Calculated properties

compound & system & method & remark & ¹¹⁵In NQCC (C_Q) [MHz] \\
\hline
amorphous InGaZnO4 (cooled at 270 K/ps) & In atom (bonded to 5 O; 3.99 Å from the defect) at interstitial H (charge -1; as H on metal; nearest metals Ga at 1.6 Å, Zn at 2.3 Å, Zn at 2.5 Å, In at 3.1 Å and Ga at 3.1 Å) & HSE06 on r2SCAN geometries & such values missed their lab check, which had only other elements; a learned potential made the glass; usually not the lowest form at this charge & 330 \\